Simulation summary

Formula & Case & Functional & Remark & Length from the attacked P to the double bond's O [angstrom] & P–H attack distance (target atom to the attacking atom of the molecule) [angstrom] & H(attacking)–H(transferred) distance [angstrom] & d(O_double bond–H_transferred) [angstrom] \\
\hline
PSG with a cation fraction P/(P + Si) of 1/9 (model Si$_{32}$P$_{4}$O$_{74}$) & reaction P=O + H2 → P(H)-OH of one molecule with one P=O bond, at one 1.45 Å bond picked as typical, with the attacked P bonded to O at 1.45, O at 1.57, O at 1.57 and O at 1.58 Å, and the double bond's O to 1 P, with the molecule beside it, before it reacts & r2SCAN+rVV10 & the glass is a bond-switching model & 1.45 & 4.16 & 0.75 & 3.58 \\
BPSG (Si$_{28}$B$_{6}$P$_{4}$O$_{75}$ model, Si:B:P = 14:3:2) & reaction P=O + H2 → P(H)-OH of one molecule with one P=O bond, at one 1.46 Å bond picked for a low transition state, with the attacked P bonded to O at 1.46, O at 1.55, O at 1.57 and O at 1.57 Å, and the double bond's O to 1 P, with the molecule beside it, before it reacts & r2SCAN+rVV10 & the glass is a bond-switching model & 1.46 & 3.46 & 0.74 & 2.25 \\